Calculated properties

* Ni11Ir24Sb (space group Pmmm): r2SCAN meta-GGA (remark: the magnetic order is undecided) maximum magnetic moment on an individual atom 0.29 μB, magnetisation μ_0M 0.03 T, unsigned degree of spin polarisation at E_F 0.00 %
* AgMgGe22O47 (space group Pm): r2SCAN meta-GGA maximum magnetic moment on an individual atom 0.51 μB, magnetisation μ_0M 0.00 T, energy change from FM to the most stable non-FM ordering -1 meV per magnetic atom
* GdSnI8O23Cl (space group P1): rev-vdW-DF2 (remark: the magnetic order is undecided) maximum magnetic moment on an individual atom 6.78 μB, magnetisation μ_0M 0.14 T
* Mg3Mn(BF4)8 (space group C2/m): r²SCAN+rVV10 (remark: the magnetic order is undecided) maximum magnetic moment on an individual atom 4.25 μB, magnetisation μ_0M 0.12 T, energy change from FM to the most stable non-FM ordering 0.0 meV per magnetic atom